Computed values

BiSbSeTe2, ultrathin sheet by GGA-PBEsol → a-axis lattice constant 4.200 Å, cell length b 7.290 Å, thickness between the outermost atoms 7.154 Å
Fe2CoNiB2 [Fmm2] by GGA-PBEsol → a-axis lattice constant 4.149 Å, cell length b 6.930 Å, c-axis length 7.131 Å, ρ_calc 8.130 g/cm3, avg. NN distance r_NN 2.108 Å, smallest interatomic separation 2.074 Å
MoO3, ultrathin sheet by GGA-PBEsol → a-axis lattice constant 3.678 Å, cell length b 3.855 Å, thickness between the outermost atoms 6.271 Å
WMoSe2Te2 [P-6m2], biaxially strained by -0.75% in the ordered crystal's own (0001) plane by rev-vdW-DF2 → a-axis lattice constant 3.362 Å, c-axis length 13.66 Å
Bi2Te3, phosphorus at the tellurium position (P_{Te}) (6-fold site) in a sheet, 1 in every 21 substituted by GGA-PBE → a-axis lattice constant 4.399 Å, thickness between the outermost atoms 7.630 Å, average distance from the dopant site to its 6 nearest neighbors 3.034 Å, relative change in area per atom -1.097 %
Ta3Al5 [P4/mmm], indium at the aluminum position (In_{Al}) (next to 8 Al and 4 Ta), 1 in every 20 substituted by GGA-PBEsol → a-axis lattice constant 3.956 Å, c-axis length 8.289 Å, average distance from the dopant site to its 12 nearest neighbors 2.899 Å, volume change per atom 1.139 %
ordered Ge0.2Si0.8 [Cm], phosphorus at the silicon position (P_{Si}) (site 1 of 8), 1 in every 24 substituted by GGA-PBE → a-axis lattice constant 6.778 Å, cell length b 3.910 Å, c-axis length 15.99 Å, average distance from the dopant site to its 4 nearest neighbors 2.367 Å, volume change per atom -0.639 %
Ca2Mg3In [R-3m] by GGA-PBEsol → a-axis lattice constant 6.050 Å, c-axis length 15.09 Å
SnSi4C5 [P3m1] by GGA-PBE → a-axis lattice constant 3.192 Å, c-axis length 13.15 Å
marcasite-type RuSb2 [Pnnm], lead at the antimony position (Pb_{Sb}), 1 in every 16 substituted by GGA-PBEsol → a-axis lattice constant 5.988 Å, cell length b 6.667 Å, c-axis length 3.182 Å, average distance from the dopant site to its 6 nearest neighbors 2.919 Å, volume change per atom 0.818 %
SnSiO4 [Cmmm], N substituting for O (4-fold site), 25% N by r2SCAN meta-GGA → a-axis lattice constant 6.293 Å, cell length b 6.528 Å, c-axis length 2.991 Å, average distance from the dopant site to its 4 nearest neighbors 2.063 Å, volume change per atom 3.637 %
In2GaAlN4 [P3m1], silicon at the aluminum position (Si_{Al}), 1 in every 4 substituted by GGA-PBEsol → a-axis lattice constant 3.323 Å, c-axis length 11.01 Å, average distance from the dopant site to its 4 nearest neighbors 1.839 Å, volume change per atom 0.054 %
ZnSiO3 [Imm2] by r2SCAN meta-GGA → a-axis lattice constant 2.743 Å, cell length b 10.85 Å, c-axis length 5.851 Å
ordered Mg0.5Zn0.5, slab model of the (100) surface, approximately 8 Å in thickness, {11-20}-oriented with respect to the parent hexagonal axes by GGA-PBE → a-axis lattice constant 4.845 Å, cell length b 4.950 Å, avg. NN distance r_NN 2.758 Å, thickness between the outermost atoms 6.251 Å
chalcopyrite AgAlSe2 [I-42d], zinc at the aluminum position (Zn_{Al}), 1 in every 8 substituted by GGA-PBE → a-axis lattice constant 6.028 Å, c-axis length 11.13 Å, average distance from the dopant site to its 4 nearest neighbors 2.469 Å, volume change per atom 0.022 %
ordered In0.75Ga0.25N [Pm], cadmium at the gallium position (Cd_{Ga}), 1 in every 4 substituted by DFT-LDA → a-axis lattice constant 5.583 Å, cell length b 3.447 Å, c-axis length 5.946 Å, average distance from the dopant site to its 4 nearest neighbors 2.226 Å, volume change per atom 1.982 %